Simulation summary

N in place of O at the 180° domain wall on (010) in polar orthorhombic (Pca21) ZrO2, with the tetragonal pattern kept and the polar layers in register, charge -1, defect at (0.25, 0.75, 0.25) of the non-polar parent's cell, 3-fold O site, one defect per 54 Å² of wall, wall moving with oxygen staying in its cation tetrahedron by LDA on r²SCAN+rVV10 geometries (remark: not checked against measurements; the wall slides freely from some places; uncorrected for its images' field, which can attract the wall) => overall energy barrier for the domain wall to pass the defect, easier direction 0.587 eV, highest overall energy barrier for domain-wall motion past the defect in the harder direction 0.593 eV
Mn in place of Ti paired with a vacancy of O at the head-to-tail 90° domain wall on (101) in tetragonal PbTiO3, charge 0, defect at (0.5, 0.5, 0.5) and (0.5, 0.5, 0) of the non-polar parent's cell, one defect per 89 Å² of wall by r²SCAN+rVV10 (remark: not checked against measurements; a lower bound) => overall energy barrier for the domain wall to pass the defect, easier direction 0.359 eV, highest overall energy barrier for domain-wall motion past the defect in the harder direction 0.389 eV, total barrier to moving the same area of domain wall with no defect present 0.043 eV
Si in place of Hf paired with a vacancy of O at the 180° domain wall on (100) in polar orthorhombic (Pca21) HfO2, with the tetragonal pattern reversed and the polar layers in register, charge 0, defect at (0, 0, 0) and (0.25, -0.25, 0.25) of the non-polar parent's cell, 3-fold O site, one defect per 51 Å² of wall, wall moving with oxygen crossing the cation plane by r²SCAN+rVV10 (remark: not checked against measurements; the defect partly reverses its neighbours; a well on the path isn't counted) => overall energy barrier for the domain wall to pass the defect, easier direction 0.880 eV, highest overall energy barrier for domain-wall motion past the defect in the harder direction 1.383 eV